Q: What does AFQMC on cohesion (with the RPA's size correction) give for CaZn2N2 (P-3m1, No. 164)?
A: The AFQMC cohesive energy is 3.38 eV per atom and the fraction of the cohesive energy due to electron correlation is 56 %.

Q: What does AFQMC on cohesion (with the RPA's size correction) give for cubic CsPbF3 (Pm-3m, No. 221)?
A: The AFQMC cohesive energy is 4.00 eV per atom and the fraction of the cohesive energy due to electron correlation is 37 %.

Q: What does AFQMC on cohesion (with the RPA's size correction) give for BrF5 (I4, No. 79)?
A: The AFQMC cohesive energy is 1.77 eV per atom and the fraction of the cohesive energy due to electron correlation is 104 %.

Q: What does AFQMC on cohesion (with the RPA's size correction) give for Sb2O5 (C2/c, No. 15)?
A: The AFQMC cohesive energy is 4.13 eV per atom and the fraction of the cohesive energy due to electron correlation is 57 %.
As measured, it has a cohesive energy of 4.2 eV per atom.

Q: What does AFQMC on cohesion (with the RPA's size correction) give for LiB2O2N (I-4m2)?
A: The AFQMC cohesive energy is 6.07 eV per atom and the fraction of the cohesive energy due to electron correlation is 30 %.

Task: estimate the AFQMC on cohesion (with the RPA's size correction) result for TlInBr2 (Amm2, No. 38).
Answer: AFQMC cohesive energy 2.84 eV per atom and fraction of the cohesive energy due to electron correlation 43 %

Q: What does AFQMC on cohesion (with the RPA's size correction) give for CaBeO2 (P3121, No. 152)?
A: The AFQMC cohesive energy is 5.80 eV per atom and the fraction of the cohesive energy due to electron correlation is 28 %.

Q: What does AFQMC on cohesion (with the RPA's size correction) give for anti-K2NiF4-type Ca4As2O?
A: The AFQMC cohesive energy is 4.15 eV per atom and the fraction of the cohesive energy due to electron correlation is 35 %.

Q: What does AFQMC on cohesion (with the RPA's size correction) give for CuPN2 (I-42d)?
A: The AFQMC cohesive energy is 4.50 eV per atom and the fraction of the cohesive energy due to electron correlation is 54 %.

Q: What does AFQMC on cohesion (with the RPA's size correction) give for LiCaAlAs2 (P3m1, No. 156)?
A: The AFQMC cohesive energy is 3.56 eV per atom and the fraction of the cohesive energy due to electron correlation is 41 %.

Task: estimate the AFQMC on cohesion (with the RPA's size correction) result for Nowotny–Juza LiZnAs.
Answer: AFQMC cohesive energy 2.60 eV per atom and fraction of the cohesive energy due to electron correlation 47 %

Task: estimate the AFQMC on cohesion (with the RPA's size correction) result for Ca3AsN (Pm-3m).
Answer: AFQMC cohesive energy 3.82 eV per atom and fraction of the cohesive energy due to electron correlation 43 %

Q: What does AFQMC on cohesion (with the RPA's size correction) give for CsRb2As (Fm-3m, No. 225)?
A: The AFQMC cohesive energy is 1.71 eV per atom and the fraction of the cohesive energy due to electron correlation is 71 %.

Task: estimate the AFQMC on cohesion (with the RPA's size correction) result for Li2MgSiO4 (I-4).
Answer: AFQMC cohesive energy 5.43 eV per atom and fraction of the cohesive energy due to electron correlation 30 %

Task: estimate the AFQMC on cohesion (with the RPA's size correction) result for BaAs2O6 (P-31m).
Answer: AFQMC cohesive energy 4.70 eV per atom and fraction of the cohesive energy due to electron correlation 51 %

Task: estimate the AFQMC on cohesion (with the RPA's size correction) result for LiSi2N3 (Cmc21).
Answer: AFQMC cohesive energy 5.62 eV per atom and fraction of the cohesive energy due to electron correlation 36 %